First-principles data

crystal & case & theory & remark & ¹⁴N quadrupole coupling constant e²qQ/h [MHz] & EFG asymmetry (V_xx − V_yy)/V_zz \\
\hline
β-Si₃N₄ & aluminum–oxygen complex (Al_Si–Oᵢ), charge +1, spin 1, about C1 symmetry, nucleus: N with 2 Si at 1.73 to 1.75 Å and 1 Al at 1.83 Å, 3.0 Å from the atom with the most spin & hybrid DFT (HSE06) & the sign means little, as η is near 1 & 1.87 & 0.90 \\